DFT results

GaS3Sc4 (No. 139); r2SCAN; resistivity at 300 K of a square wire 8 nm wide in r2SCAN: 51.1 μΩ cm
Ca2Ge3O8(021) surface (No. 12); r2SCAN; surface energy: 0.99 J/m2
Y5AsS4 (I4/m), element: Y; r2SCAN, harmonic; lowest optical phonon at Γ (negative if imaginary) by r2SCAN: 100 cm⁻¹; highest phonon at Γ without the LO shift by r2SCAN: 282 cm⁻¹; lowest phonon among the waves that double the cell (negative if imaginary) by r2SCAN: 63 cm⁻¹; most imaginary phonon (negative, or 0 if there is none) by r2SCAN: 0 cm⁻¹; top of the phonon spectrum by r2SCAN: 284 cm⁻¹; mean phonon frequency by r2SCAN: 185 cm⁻¹
CaLa2Ru6P6 (Immm); r2SCAN; density: 7.05 g/cm³; energy above competing phases: 2 meV/atom; cohesive energy: 5.65 eV/atom; states at Fermi level: 0.42 per eV per atom
As2HLiO8Ti (No. 7), temperature: 300; Boltzmann equation in r2SCAN+U; mean lattice thermal conductivity in r2SCAN+U at 300 K: 1.74 W/(m K); lattice thermal conductivity in its worst direction at 300 K by the Boltzmann equation in r2SCAN+U: 1.54 W/(m K); ratio of the best direction's lattice thermal conductivity to the worst's at 300 K by the Boltzmann equation in r2SCAN+U: 1.34; mean width of the phonons, as a share of their frequency, at 300 K by the Boltzmann equation in r2SCAN+U: 5.50 %; share of the lattice thermal conductivity that is tunnelling between modes at 300 K by the Boltzmann equation in r2SCAN+U: 44.00 %
Ge4SeS3 (P-1), gap: HSE06, wavelength: 589, thickness: 500; r2SCAN+rVV10 with independent particles and HSE06's gap; spread of the onset of absorption between polarisations: 0.66 eV; absorption coefficient at 589 nm: 1.12 per μm; limiting solar efficiency of a film 500 nm thick: 20.6 %; electronic permittivity by independent particles: 10.93
Y3GaO6 (Cmc21); r2SCAN; lattice thermal conductivity in its best direction at 600 K by the Boltzmann equation in r2SCAN: 3.71 W/(m K)
IrCuAl2 (Cmme); anisotropic Eliashberg theory in r2SCAN; superconducting temperature by anisotropic Eliashberg theory in r2SCAN: 0.0 K
CFe2Mn3Si (No. 63); r2SCAN; volume: 11.1 Å³/atom
B2NbTi (No. 38); r2SCAN; shear modulus: 199 GPa; Young's modulus: 469 GPa
Mn3Sn2 (No. 62); r2SCAN, from the optical spectrum; plasma energy of the free electrons: 3.45 eV
Ge2Se3 (No. 166); r2SCAN+rVV10; bulk modulus: 40 GPa
Co2Ge3Sc3(041) surface (No. 63), spin-unpolarized; PBEsol; surface energy: 1.44 J/m2
BaIn3Pd2 (No. 191); r2SCAN; volume: 24.0 Å³/atom
Nd3Ga5SiO14 (P3); r2SCAN; volume: 12.4 Å³/atom
Ca2TiO4 (Pbca); HSE06 (remark: without LO-TO splitting); highest zone-center phonon frequency: 824 cm-1
V3W5 (No. 123); r2SCAN; formation energy: -0.09 eV/atom
MgIn2Te4 (I-4); Boltzmann equation in r2SCAN; share of the lattice thermal conductivity that is tunnelling between modes at 300 K by the Boltzmann equation in r2SCAN: 1.00 %; ratio of the best direction's lattice thermal conductivity to the worst's at 300 K by the Boltzmann equation in r2SCAN: 1.30; lattice thermal conductivity in its worst direction at 300 K by the Boltzmann equation in r2SCAN: 2.77 W/(m K); mean width of the phonons, as a share of their frequency, at 300 K by the Boltzmann equation in r2SCAN: 1.00 %; mean lattice thermal conductivity in r2SCAN at 300 K: 3.1 W/(m K)
La4Mg (No. 87); r2SCAN; shear modulus: 16 GPa; Young's modulus: 39 GPa
CsRb2BP2 (C2/c); r2SCAN+rVV10; density: 3.14 g/cm³; energy above competing phases: 1 meV/atom; cohesive energy: 3.20 eV/atom
MgSb(102) surface (No. 129); r2SCAN; work function: 3.99 eV
AlB2-type B2Ti (No. 191); r2SCAN, from the optical spectrum; plasma energy of the free electrons: 3.73 eV
orthorhombic GaLaO3; r2SCAN; lattice thermal conductivity along a at 300 K by the Boltzmann equation in r2SCAN: 4.97 W/(m K); lattice thermal conductivity along b at 300 K by the Boltzmann equation in r2SCAN: 3.94 W/(m K); lattice thermal conductivity along c at 300 K by the Boltzmann equation in r2SCAN: 5.42 W/(m K); free path beyond which half of the heat is carried at 300 K by the Boltzmann equation in r2SCAN: 27.5 nm; mean lattice thermal conductivity with one isotope of each element at 300 K by the Boltzmann equation in r2SCAN: 4.79 W/(m K); share of the heat-carrying phonons' scattering that is by four-phonon collisions at 300 K by the Boltzmann equation in r2SCAN: 8.3 %
NZnZr3 (No. 63); r2SCAN; phonon-limited resistivity at 300 K along the best direction in r2SCAN, with any correction for spin-orbit coupling: 29.35 μΩ cm